Simulation summary

Within HISS+SOC, a (100) film of Ta2WMo6 (about 12 Å thick (on the ordered crystal's own axes), with Co for the outermost Mo) is found to have a DOS near EF (about ±0.2 eV) of 0.373 states/eV per atom.
Within WC, Lu substituting for Mo in scheelite-type CaMoO4 in I41/a (25% Lu) is found to have a total spin magnetic moment of the cell of 3 μB and a max. atomic spin moment ms of 0.715 μB.
Within HSE06, H_i[0] in tetragonal Ge2IrTi2 in P4/mnc (calculated in a cell of 40 atoms) is found to have a DOS near EF (about ±0.4 eV) of 0.478 states/eV per atom.
a (110)-oriented tetragonal IrTa4 surface in I4/m (10.1 Å thick film) was studied in vdW-DF2, where its DOS near EF (about ±0.2 eV) equals 1.131 states/eV per atom.
a (101)-oriented tetragonal Ca4PSn surface in P4/mmm (4.1 Å thick film) was studied in PBEsol, where its DOS near EF (about ±0.2 eV) equals 0.780 states/eV per atom.
A (110) film of MnNi2Al3 (about 8 Å thick, with In for the outermost Al) was studied in HSE06, where its magnetization M equals 0.5 μ_B/atom.
Within PBEsol, V_Ti[0] (site 2 of 2) in monoclinic HfO6Ti2 in Cm (calculated in a cell of 36 atoms) (remark: doubtful: the moment doesn't fit the electron count, so bands are partly filled on this k-mesh) is found to have a total spin magnetic moment of the cell of 3.795 μB and a max. atomic spin moment ms of 0.537 μB.
Within r2SCAN, NbWGe2Si2 in P4mm is found to have a DOS near EF (about ±0.4 eV) of 0.248 states/eV per atom.
Within PBEsol+SOC, NaFeH3 in P63/mmc is found to have a magnetization M of 0.3 μ_B/atom.
Cd_Zn[0] in orthorhombic CdSTe2Zn2 in C222 (24-atom cell, μi = μi(pure element)) was studied in r2SCAN-L (remark: doubtful: it includes the strain energy of another functional's geometry), where its energy of formation equals 0.0 eV.
A thin (111)-oriented layer of GaRh3 (t ≈ 13 Å, outermost Ga atoms replaced with Pt) was studied in HSE06, where its vacuum work function equals 5.2 eV.
Within HSE06, GaAl2As2Sb in Imm2 is found to have a ΔEf of -0.5 eV per atom.
monoclinic BiIMnSe2 in C2/m was studied in r2SCAN (remark: not the ground state), where its max. atomic spin moment ms equals 4.585 μB.
A neutral Rh vacancy in Ti4RhPd in P4/mmm (54-atom cell, from the pure elements) was studied in LAK (remark: doubtful: it includes the strain energy of another functional's geometry), where its energy of formation equals 2.7 eV.
Within WC, P_N (site 7 of 7) in rhombohedral Al4Ga3N7 in R3m (14.3% P substitution) is found to have a computed energy gap between occupied and unoccupied states of 0.000 eV.
Within HSE06, the (100) surface of orthorhombic aluminium arsenate (AlAsO4) in Cmmm (6.0 Å thick film) is found to have a computed bandgap energy of 0.9 eV.
Within HSE06, the (010) surface of PtPdTe2Se2 in P21/c (16.3 Å film) is found to have a vacuum work function of 5.1 eV.
a (010)-oriented orthorhombic Mo5TiV6 surface in Cmmm (6.5 Å thick film) was studied in PET-OMat-S (machine-learned potential), where its specific surface energy equals 2.6 J m⁻².
Within HSE06, S_P in trigonal CNP2Ti4 in P-3m1 (1 out of 8) is found to have a substitution energy of -1.0 eV.
Within LDA, Mn_Zr in cubic Co7Ge6Zr4 in Im-3m (25% Mn substitution) is found to have a spin polarization near the Fermi level of -0.64 % and a max. atomic spin moment ms of 3.250 μB.
Within r2SCAN, the (11-20) surface of PtAg2Cu3 in R3m (4.1 Å film) is found to have a mean nearest-neighbour distance of 2.520 angstrom, an extent of the slab's atomic coordinates along the surface normal of 2.885 angstrom and a closest atom–atom distance of 2.331 angstrom.
Within rVV10, a freestanding sheet of monoclinic Pt3S4Se4V in Pm (2-layer slab) (remark: doubtful) is found to have an electron affinity χ of 5.4 eV.
Within HSE06, Co_Pd in tetragonal AgPdSc in I4mm (1 out of 9) is found to have a substitution energy of 1.1 eV.
A neutral Bi vacancy in Ba4BiTeO in P21/m (28-atom cell, from the pure elements) was studied in r2SCAN, where its energy of formation equals 3.9 eV.